Crystal	Symmetry	Method	Shear modulus μ [GPa]	Elastic modulus (E) [GPa]	Poisson ratio (ν)	D_calc [g cm⁻³]	Bulk modulus [GPa]	AU
NiCuAl2	P4/mmm, No. 123	r2SCAN	77.8	200	0.29	5.96	157	1.9